compound, case, method, remark, result
uncovered (-111) face of HfO2 in the monoclinic phase, "one impact of a neutral 5 eV O atom, incident along the normal, on a line that passes 0.80 Å from O 1.2 Å below the top and 1.59 Å from Hf 1.2 Å below the top, slab at 0 K", r²SCAN, "not checked against measurements; one trajectory, not a mean", "lasting energy change (of the relaxed slab holding the O and whatever left it, at rest, over the untouched slab and the free projectile) -2.35 eV"
reaction Ti(N(CH3)2)2Cl* + AlH(CH3)2Cl* → TiH(N(CH3)2)2Cl* + Al(CH3)2Cl* on Al-terminated Al3Ti(110), -, optB88-vdW//rev-vdW-DF2, "the same calculation in rev-vdW-DF2 missed its lab check; only an estimate, as no saddle converged", activation energy Ea (reference: reactants adsorbed separately) 0.41 eV